Computed values

InGaZnO4 in the amorphous phase, O atom (bonded to 2 Ga and 1 Zn; 2.56 Å from the defect) at interstitial H (charge -1; as H on metal; nearest metals Ga at 1.7 Å, Zn at 1.7 Å, Ga at 3.0 Å, In at 3.3 Å and Ga at 3.4 Å); HSE06 on r2SCAN geometries (remark: such values missed their lab check; a learned potential made the glass; the structure isn't a minimum in HSE06; usually not the lowest form at this charge); quadrupole coupling C_Q of ¹⁷O: 5.41 MHz